Computed values

orthorhombic AgPtIr2W4 (Pmm2) by SG4 => density of states within about 0.4 eV of the Fermi energy 0.533 states/eV per atom